Q: What does LDA give for 1T-HfS2 (+0.8% (0001) biaxial strain)?
A: The elastic strain energy is 1.293 meV/atom and the mean biaxial stress (tension positive) is 1.383 GPa.

Task: estimate the PBE result for rhombohedral SiC4 (space group R3m, #160) (-2% (0001) biaxial strain).
Answer: elastic strain energy 14.97 meV/atom and mean biaxial stress (tension positive) -16.09 GPa

Task: estimate the r²SCAN+D3(BJ)-ATM result for monoclinic Sc2GaAlO6 (space group Cm, #8) (ε_[010] = -3%, uniaxial).
Answer: elastic strain energy 9.827 meV/atom and tension-positive uniaxial stress -9.817 GPa

Q: What does Stillinger-Weber (force field) give for tetragonal Hg2STe (space group P-4m2, #115) (ε_[001] = +1%, uniaxial)?
A: The elastic strain energy is 0.295 meV/atom and the tension-positive uniaxial stress is 0.326 GPa.

Task: estimate the PBE+D3(BJ) result for monoclinic Si6GeSn5 (space group Cm, #8) (+6.75% [010]/[001] shear strain).
Answer: elastic strain energy 8.040 meV/atom and shear component of the stress tensor 1.385 GPa

Q: What does rigid-ion Morse (force field) give for cubic SrTiO3 (space group Pm-3m) (+2.4% uniaxial strain along [110], other dimensions held)?
A: The elastic strain energy is 6.499 meV/atom and the tension-positive uniaxial stress is 6.999 GPa.

Q: What does PET-MAD-S 1.6 (machine-learned potential) give for alpha-cristobalite GeO2 ((001) in-plane biaxial strain of -2.4%, no out-of-plane cell relaxation)?
A: The elastic strain energy is 2.599 meV/atom and the mean biaxial stress (tension positive) is -1.257 GPa.

Task: estimate the PET-MAD-S 1.6 (machine-learned potential) result for orthorhombic AgCu2Sn (space group Amm2, #38) (-0.75% (100) biaxial strain).
Answer: elastic strain energy 0.790 meV/atom and mean biaxial stress (tension positive) -1.047 GPa

Task: estimate the PBEsol result for L10-ordered MnGa ((001) in-plane biaxial strain of +1.5%, no out-of-plane cell relaxation) (remark: doubtful).
Answer: elastic strain energy 6.106 meV/atom

Task: estimate the CHGNet 0.3.0 (machine-learned potential) result for tetragonal WCo3PtNi3 (space group P-4m2, #115) (uniaxial strain ∥ [110]: +2%, transverse dimensions constant).
Answer: elastic strain energy 4.077 meV/atom and tension-positive uniaxial stress 5.325 GPa

Q: What does rev-vdW-DF2 give for trigonal W2SeTe3 (space group P3m1, #156) (ε_[1-100] = -4.5%, uniaxial) (remark: doubtful)?
A: The elastic strain energy is 23.85 meV/atom.

Q: What does PBE give for rhombohedral InGa2AlO6 (space group R3, #146) (uniaxial strain ∥ [1-100]: -4.5%, transverse dimensions constant)?
A: The elastic strain energy is 24.98 meV/atom and the tension-positive uniaxial stress is -17.21 GPa.

Q: What does PET-OMat-S (machine-learned potential) give for trigonal GaAlN2 (space group P3m1, #156) (+1.5% (0001) biaxial strain)?
A: The elastic strain energy is 6.490 meV/atom and the mean biaxial stress (tension positive) is 6.022 GPa.

Q: What does rigid-ion Morse (force field) give for tetragonal ZnCr2O4 (space group I41/amd, #141) (+1.5% (001) biaxial strain) (remark: doubtful)?
A: The elastic strain energy is 3.517 meV/atom and the mean biaxial stress (tension positive) is 3.546 GPa.

Task: estimate the GFN1-xTB (tight binding) result for Pt (+1.6% (001) biaxial strain).
Answer: elastic strain energy 0.300 meV/atom and mean biaxial stress (tension positive) 0.118 GPa

Q: What does PET-OMAD-S (machine-learned potential) give for rutile-type RuO2 (-1.2% (001) biaxial strain)?
A: The elastic strain energy is 3.853 meV/atom and the mean biaxial stress (tension positive) is -5.142 GPa.

Task: estimate the PBEsol result for monoclinic Ga2Al4As3Sb3 (space group Cm, #8) (+6.75% [100]/[010] shear strain).
Answer: elastic strain energy 15.54 meV/atom and shear component of the stress tensor 2.851 GPa

Q: What does optB88-vdW give for cubic BaZrO3 (+2% (111) biaxial strain)?
A: The elastic strain energy is 11.28 meV/atom and the mean biaxial stress (tension positive) is 5.805 GPa.

Q: What does PET-MAD-S 1.6 (machine-learned potential) give for FeSi-type RuGe (ε_[110] = -3%, uniaxial)?
A: The elastic strain energy is 7.050 meV/atom and the tension-positive uniaxial stress is -5.409 GPa.

Task: estimate the PET-OMat-S (machine-learned potential) result for a nanosheet of NbWS4 (+3% equibiaxial in-plane strain).
Answer: elastic strain energy 25.14 meV/atom and average in-plane stress σ2D (+ tensile, − compressive) 4.046 N/m

Q: What does PBEsol give for B1 AgCl (-1.5% (110) biaxial strain)?
A: The elastic strain energy is 1.126 meV/atom and the mean biaxial stress (tension positive) is -0.570 GPa.

Task: estimate the PBEsol result for monoclinic CSi2 (space group C2/m, #12) (-2.4% (100) biaxial strain) (remark: doubtful: it includes the strain energy of another functional's geometry).
Answer: elastic strain energy 4.309 meV/atom

Task: estimate the PBEsol result for CdTe (ε_[001] = +2.4%, uniaxial).
Answer: elastic strain energy 1.492 meV/atom and tension-positive uniaxial stress 0.632 GPa

Q: What does PBE give for orthorhombic LiC (space group Immm, #71) (-2% (001) biaxial strain)?
A: The elastic strain energy is 3.737 meV/atom and the mean biaxial stress (tension positive) is -2.626 GPa.